Mg5GaSn6 in Cmmm was studied in r²SCAN, where its reflectance (λ = 450 nm) equals 78 %, its reflectance (λ = 550 nm) equals 79 %, its reflectance (λ = 633 nm) equals 78 % and its reflectance (λ = 650 nm) equals 78 %. C10H10CdCl4N2 in C2/c was studied in r2SCAN+rVV10, where its me* equals 13.00 m_e. Within r²SCAN, CaAg2Zn3 in P6/mmm is found to have an elastic stiffness constant C11 of 112 GPa, an elastic stiffness constant C12 of 49.5 GPa, an elastic stiffness constant C13 of 53.5 GPa, an elastic stiffness constant C33 of 154 GPa and an elastic stiffness constant C44 of 29.2 GPa. C8H16CuN4O2 in P-1 was studied in r2SCAN+rVV10, where its density of states effective mass for electrons equals 17 m_e, its conduction-band effective DOS at 300 K equals 1.8e+21 cm⁻³, its energy offset of the next same-spin conduction band equals 2.98 eV, its hole effective mass equals 39 m_e, its hole density-of-states effective mass equals 14 m_e and its valence-band effective DOS at 300 K equals 1.3e+21 cm⁻³. Ca2Sb2O6(O2) in P-1 was studied in r²SCAN, where its calcium electric field gradient (Vzz) equals -1.50 ×10²¹ V/m², its (Vxx − Vyy)/Vzz at the Ca site equals 0.91, its magnitude of the Ca quadrupole coupling constant equals 1.48 MHz, its highest zero-field quadrupole resonance frequency of the Ca nuclei equals 0.290 MHz, its antimony electric field gradient (Vzz) equals -11.7 ×10²¹ V/m² and its (Vxx − Vyy)/Vzz at the Sb site equals 0.45. Within r2SCAN+rVV10, C28H32Cl2MnN8O2 in P-1 is found to have a magnetic moment at the Mn site of 4.27 μB. Y2Pt3Zn in P63/mmc was studied in r²SCAN, where its zinc electric field gradient (Vzz) equals -5.47 ×10²¹ V/m², its (Vxx − Vyy)/Vzz at the Zn site equals 0.00, its magnitude of the Zn quadrupole coupling constant equals 16.1 MHz and its highest zero-field quadrupole resonance frequency of the Zn nuclei equals 4.84 MHz. Ta4Ni2C in Fd-3m was studied in r²SCAN, where its elastic stiffness constant C11 equals 391 GPa, its elastic stiffness constant C12 equals 171 GPa and its elastic stiffness constant C44 equals 118 GPa.